DFT results

When a (100) slab of ScNbB2 (scandium niobium boride) in Pmn2_1, #31 (slab thickness = 7.9 Å) is calculated with DFT-PBE, the surface formation energy is 2.48 J/m².